Simulation summary

Crystal	Case	Method	Remark	E_ads of the molecule (negative = bound) [eV]
methylated amorphous SiO₂ with 2.8 × 10¹⁴ Si-CH₃/cm² and 1.4 × 10¹⁴ OH/cm² (SiOCH model)	butanal adsorbed, 1.45 nm² cell	HSE06-D3(BJ)//r2SCAN+rVV10	not checked against measurements; one patch of a glass that a learned potential made; the slab may have a lower form	-0.90
amorphous Si3N4 with 4.3 NH2 and 4.3 NH per nm², carrying the product of Mo(cht)(CO)3 → Mo(cht)(CO)2* + CO	H2 adsorbed, 1.16 nm² cell	ωB97M-V//r2SCAN+rVV10	not checked against measurements; one patch of a glass that a learned potential made; the slab has a lower form	-0.09
bare TiN(100)	WF6 adsorbed on a full inhibitor layer of bis(dimethylamino)dimethylsilane (bound by SiMe2(NMe2)2 → SiC4H12N* + C2H6N*; 1.1 per nm²), less one molecule per cell,, 1.78 nm² cell	r2SCAN+rVV10	not checked against measurements; its electronic state is in doubt	-3.99
amorphous Al₂O₃ surface bearing 7.2 OH groups per nm²	bis(ethylcyclopentadienyl)ruthenium adsorbed on a full inhibitor layer of bis(dimethylamino)dimethylsilane (bound by SiMe2(NMe2)2 + H* → SiC4H12N* + C2H7N; 1.8 per nm²), less one molecule per cell,, 1.11 nm² cell	HSE06-D3(BJ)//r2SCAN+rVV10	not checked against measurements; one patch of a glass that a learned potential made; the slab has a lower form	-1.28